Computed values

formula & case & theory & remark & distance from the attacked Te to the leaving O [Å] & distance from the attacked Te to the molecule's O [Å] & distance from the molecule's O to the transferred H [Å] & distance from the leaving O to the transferred H [Å] \\
\hline
a-TeO₂ & reaction Te-O + H2O → Te-OH + H-O of one molecule with one Te-O bond, product of attack on a representative 2.13 Å Te–O bond, attacked Te initially coordinated by 4 O, leaving O by 2 Te at 132° to that bond & r2SCAN+rVV10 & a learned potential made the glass; other bonds change too & 3.00 & 2.05 & 3.49 & 1.03 \\